DFT results

r²SCAN run on TaMoBeB in Amm2 finished: magnetic moment per atom = 0.00 μB per atom
r²SCAN run on TaTmB4 in Pbam (remark: 4f moments left out) finished: magnetic moment per atom = 0.00 μB per atom
r²SCAN run on Ga2Ir2Ba in Fddd finished: magnetic moment per atom = 0.00 μB per atom
r²SCANh run on EuMoO4 in I41/a finished: magnetic moment per atom = 1.17 μB per atom
HSE06 run on NaLa5Te8 in I-4 finished: magnetic moment per atom = 0.00 μB per atom
HSE06 run on ordered ZnSe0.2S0.8 in I-4m2 finished: magnetic moment per atom = 0.00 μB per atom
HSE06 run on Li2MgZrO4 in I-4m2 finished: magnetic moment per atom = 0.00 μB per atom
vdW-DF3-opt2 run on ZrGeTe4 in Cmc2_1 finished: magnetic moment per atom = 0.00 μB per atom
rev-vdW-DF2 run on Ho2CCl2 in R-3m (remark: 4f moments left out) finished: magnetic moment per atom = 0.00 μB per atom
HSE06+D3 run on CsCOF3 in P2_1/c finished: magnetic moment per atom = 0.00 μB per atom
r²SCAN run on Ga2Ta in I4_1/amd finished: magnetic moment per atom = 0.00 μB per atom
r²SCAN+rVV10 run on TlNbCl6 in C2/c finished: magnetic moment per atom = 0.00 μB per atom